First-principles data

r2SCAN run on AlSb (F-43m, cubic), Al-site Zn at the 30° Sb-core Shockley partial, Burgers vector 1/6⟨112⟩, line along ⟨110⟩, glide plane (111), core structure: glide set, with its core atoms paired along the line, one defect per 17.5 Å of line finished: nearest-neighbor distance of Zn in bulk, q = -1 = 2.64 Å, net charge on the zinc atom from Löwdin population analysis, for the bulk defect with total charge -1 = 1.17 e